1. a-In–Ga–Zn–O with cation ratio In:Ga:Zn = 5:1:3, 8 Ga atoms, defect-free, melt-quenched sample 5: HSE06 on r2SCAN geometries (remark: such values missed their lab check; a learned potential made the glass) mean size of the quadrupole coupling C_Q of ⁷¹Ga (over all) 11.7 MHz, mean size of the quadrupole coupling C_Q of ⁷¹Ga (over the 7 bonded to 4 O) 11.8 MHz
2. amorphous indium-gallium oxide (1:2 In:Ga), 48 Ga atoms, defect-free, melt-quenched sample 5: r2SCAN meta-GGA (remark: such values missed their lab check; a learned potential made the glass) mean size of the quadrupole coupling C_Q of ⁷¹Ga (over all) 15.9 MHz, mean size of the quadrupole coupling C_Q of ⁷¹Ga (over the 21 bonded to 4 O) 16.6 MHz, mean size of the quadrupole coupling C_Q of ⁷¹Ga (over the 27 bonded to 5 O) 15.3 MHz
3. a-In–Ga–Zn–O with cation ratio In:Ga:Zn = 1:2:1, 36 Ga atoms, defect-free, melt-quenched sample 5: r2SCAN meta-GGA (remark: such values missed their lab check; a learned potential made the glass) mean size of the quadrupole coupling C_Q of ⁷¹Ga (over all) 17.1 MHz, mean size of the quadrupole coupling C_Q of ⁷¹Ga (over the 27 bonded to 4 O) 17.8 MHz, mean size of the quadrupole coupling C_Q of ⁷¹Ga (over the 9 bonded to 5 O) 15.1 MHz